Calculated properties

Formula, Symmetry, Theory, Remark, Tl2TaSBr5–Rb2TaSBr5 mixing energy (I4mm endmembers as reference) [meV atom⁻¹]
Rb3TlTa2S2Br10, #25, r2SCAN meta-GGA, doubtful: the cell and its end members may not have kept one structure, 0.724